1. crawfordite (Na3Sr(CO3)(PO4)): r2SCAN meta-GGA powder SHG coefficient 0.23 pm/V, maximum SHG coefficient d for parallel pump and harmonic polarizations 0.33 pm/V, Miller coefficient 0.082 pm/V
2. ZnGa4As4S (space group R3m): r2SCAN meta-GGA (remark: without LO-TO splitting) highest phonon wavenumber at q = 0 (without LO–TO splitting) 344 cm-1